According to r2SCAN, Zr4Nb3 intermetallic (I4/mmm) has an average DOS within approximately ±0.2 eV of the Fermi level of 1.820 states/eV per atom.

At the PBEsol level, Ba4AsBrCl4 (Cm) shows a transverse elastic wave velocity in the polycrystal of 1.742 km s⁻¹ and a θD from the mean sound velocity of 175.6 K.

At the SevenNet-l3i5 (machine-learned potential) level, SrPdGa intermetallic (P-6m2) shows a B0 of 54 GPa.

According to LDA, ZnHgSe2 (P3m1) has a ΔEf of -0.4 eV atom⁻¹.

At the r²SCAN+SOC level, Tl4H3F (I4/mmm) shows a cell volume per atom of 20 Å3/atom.

According to r2SCAN, CdZnSSe (Pmn21) has an ε(0) of 9.

According to r²SCAN+D3(BJ)-ATM, barium lanthanum zirconium oxide (BaLaZr2O5) (P4/mmm) has a cell volume per atom of 15 Å3/atom.

According to LDA, SrNiRuSiGe (C2221) (remark: doubtful: it includes the strain energy of another functional's geometry) has a ΔEf of -0.6 eV atom⁻¹.

At the PBEsol level, Zr3PdAu5Al3 intermetallic (Imm2) shows a ΔEf of -0.6 eV atom⁻¹.

At the SG4 level, NaAg3Br3I (P4/mmm) (remark: doubtful: the cell and its end members may not have kept one structure) shows a mixing energy relative to Na4Br3I and Ag4Br3I in the Pm-3m structure of 16.96 meV per atom.

According to MACE-MPA-0 (machine-learned potential), CsVCl6 (F-43m) has a cell volume per atom of 40 Å3/atom.

At the PBEsol level, ordered YCoSi0.5Ge0.5 (Imma) shows a cell volume per atom of 17 Å3/atom.

At the WC level, Ta2GaB (R3m) (on the lattice of Ta2GaC) shows an average DOS within approximately ±0.2 eV of the Fermi level of 0.296 states/eV per atom and a mean magnitude of the group velocity on the Fermi surface of 5.184 10⁵ m/s.

At the rev-vdW-DF2 level, NbMoSe3Te (P3m1) ((0001) biaxial strain, ε = -3%) shows a minimum optical phonon frequency ω_min at the Γ point (imaginary modes negative) of 22.56 cm-1.

At the r2SCAN level, CuIn3P2S2 (P-4m2) (remark: doubtful: the gap is so narrow that the bands may be inverted) shows a CBM effective mass of 0.07 m_0.

According to PBEsol, LiMgPdSn-type VFeCoSi (at the lattice parameters of VFeCoGa) has a theoretical VBM–CBM gap of 0.0 eV.